Computed values

## BaBiO3 (space group Pm-3m, cubic)
r2SCAN results
closest Bi–O contact distance: 2.18 Å
closest Ba–O contact distance: 3.09 Å